Computed values

Cu1 In2 O4 W1 (P-1, no. 2) was studied in DFT (r2SCAN), where its mean atomic volume equals 13.7 Å³/atom.

Co4 Fe1 Pb1 Y12 (Immm, no. 71) was studied in DFT (r2SCAN), where its mean atomic volume equals 25.1 Å³/atom.

tin carbide (SnC) (R-3, no. 148) was studied in r2SCAN+rVV10, where its mean atomic volume equals 18.9 Å³/atom.

B4 Cr1 Ti1 (Immm, no. 71) was studied in DFT (r2SCAN), where its mean atomic volume equals 8.2 Å³/atom.

Within r2SCAN+rVV10, RuNb2O7 (P21212) is found to have a mean atomic volume of 11.4 Å³/atom.

Within DFT (r2SCAN), Ba1 O4 Sr1 Zr1 (C2/m, no. 12) is found to have a mean atomic volume of 16.1 Å³/atom.

Within DFT (r2SCAN), Hf1 Pd6 V1 (Fm-3m, no. 225) is found to have a mean atomic volume of 15.2 Å³/atom.

MgIrAs2Se6 (P-31m) was studied in r2SCAN+rVV10, where its mean atomic volume equals 22.9 Å³/atom.